Mg2ZnN2 (magnesium zinc nitride) [#139] by r²SCAN => heat capacity per unit mass at constant volume and 298 K 0.681 J/g·K